Computed values

| formula | space group | system | functional | remark | result |
|---|---|---|---|---|---|
| alpha-Ti2O3 (0001) | - | slab thickness = 9.3 Å | WC | - | density of states within about 0.2 eV of the Fermi level 1.014 states/eV per atom |
| beta-LiAl | Fd-3m | (110) surface, 15.7 Å film | r2SCAN+D3(BJ) | doubtful | density of states within about 0.2 eV of the Fermi level 0.172 states/eV per atom |
| CeAgCuGe2 (100) | I-4m2 | slab thickness = 4.2 Å | PBE | doubtful | density of states within about 0.2 eV of the Fermi level 1.274 states/eV per atom |
| NbRh | - | (110) film, about 8 Å thick, with Cu for the outermost Rh | LDA | - | density of states within about 0.2 eV of the Fermi level 1.090 states/eV per atom |
| ZrSnSe4 | P2/m | 2D sheet, 2L | PBE+D3(BJ) | - | density of states within about 0.2 eV of the Fermi level 0.220 states/eV per atom |
| NbSiAs (100) | P4/nmm | slab thickness = 5.2 Å | PBE | - | density of states within about 0.2 eV of the Fermi level 0.781 states/eV per atom |
| NbWO4 | - | film, in (100) orientation,, approximately 10 Å in thickness, {110}-oriented in the parent tetragonal frame, sulfur in place of the outermost oxygen | PBEsol+D3(BJ)-ATM+SOC | - | density of states within about 0.2 eV of the Fermi level 0.540 states/eV per atom |
| TaAl | P-6m2 | (11-20) surface, 4.4 Å film | r²SCAN | - | density of states within about 0.2 eV of the Fermi level 0.596 states/eV per atom |
| SrPtZnGa (11-20) | R3m | slab thickness = 6.5 Å | r2SCAN+SOC | - | density of states within about 0.2 eV of the Fermi level 0.367 states/eV per atom |
| VNiSi (110) | F-43m | slab thickness = 9.6 Å | PBEsol | doubtful | density of states within about 0.2 eV of the Fermi level 0.755 states/eV per atom |
| CaCo2As2 | - | film, in (101) orientation,, roughly 7 angstroms thick, using the ordered phase's crystallographic axes, outermost arsenic atoms replaced by phosphorus | PBEsol | - | density of states within about 0.2 eV of the Fermi level 0.578 states/eV per atom |
| ZrMoN2 | P-6m2 | - | PBE | - | density of states within about 0.2 eV of the Fermi level 0.506 states/eV per atom; mean Fermi velocity 2.570 10⁵ m/s; shear modulus (Hill average) 129.0 GPa; Young's modulus (Hill average) 335.4 GPa; elastic constant C11 460.9 GPa; elastic constant C12 176.6 GPa |
| VCoSi | Pnma | (100) surface, 8.8 Å film | RPBE | - | density of states within about 0.2 eV of the Fermi level 0.774 states/eV per atom |
| D022 VAl3 | I4/mmm | (100) surface, 9.4 Å film | PBE | - | density of states within about 0.2 eV of the Fermi level 0.643 states/eV per atom |
| MnCoPdNi | Pmm2 | - | PBEsol | - | density of states within about 0.2 eV of the Fermi level 0.861 states/eV per atom; mean Fermi velocity 2.664 10⁵ m/s; spin polarisation near the Fermi level -41.19 %; largest spin moment on one atom 3.353 μB |
| Fe3Co2Ni (010) | Cmmm | slab thickness = 5.8 Å | RPBE | - | density of states within about 0.2 eV of the Fermi level 1.003 states/eV per atom; spin polarisation near the Fermi level -74.91 %; largest spin moment on one atom 3.006 μB |